Calculated properties

* AlB5N3Sb3 [Amm2], at the lattice parameters of AlB5N3As3: HSE06 (remark: doubtful) density of states within about 0.4 eV of the Fermi energy 0.193 states/eV per atom
* Cu3AsS3Se [Cm]: r2SCAN density of states within about 0.2 eV of the Fermi energy 0.108 states/eV per atom
* PtSnSe4 [C2/m]: TASK median energy of optical transitions 3.693 eV
* Mg4Y3Sr [P4/mmm]: mBEEF calculated VBM–CBM gap 0.00 eV